| formula | case | theory | result |
|---|---|---|---|
| H/Si(100)-(2×1) at one H per dimer atom | reaction SiHCl3 → SiHCl2* + Cl* (opening one of the surface's Si-Si bonds), surface cell area 1.18 nm² | r2SCAN+rVV10 | Si-Si separation at the saddle point (bond formed in the reaction) 3.03 Å; dTS(Cl–Si) of the bond formed in the reaction 2.36 Å; dTS(Si–Cl) of the bond cleaved in the reaction 2.15 Å; Si-Si distance at the transition state, for a bond that the reaction breaks 3.31 Å; lower limit of the transition-state imaginary frequency 167 cm^-1 |
| Si(001)-(2×1):H with one C atom in the nearest like top-layer position not directly bonded to the reaction site, which is itself not part of the H coverage | reaction SiH2Cl2(g) → SiH2Cl* + Cl* (dissociative adsorption) at the two atoms of one dimer (bare Si and bare Si), 2.36 nm² supercell | r2SCAN+rVV10 | TS distance between the two Si atoms that become bonded 3.03 Å; transition-state interatomic distance of the Cl–Si bond made in the reaction 2.41 Å; d(Si–Cl) at the TS (bond cleaved) 2.17 Å; lower bound on the TS imaginary frequency 59 cm^-1 |